r²SCAN gives K2FeO3F in P-3m1 (remark: the magnetic order is undecided) a magnetic moment of 0.00 μ_B/atom.